[r2SCAN+rVV10] a-SiO2 with 4.1 Si-CH3 groups/nm², etch step (*O)3Si(CH3) + HF(g) → (*O)2SiF(CH3) + *OH (HF breaking the Si-O back bond), at the Si atom initially coordinated to three O at 1.61, 1.64 and 1.66 Å and one C at 1.84 Å, breaking the 1.66 Å bond, 1.45 nm² supercell (remark: may include the release of crowding strain; one patch of a glass that a learned potential made; one site of one small amorphous model): length of the new Si-F bond in the product = 1.59 Å, length of the new O-H bond in the product = 0.97 Å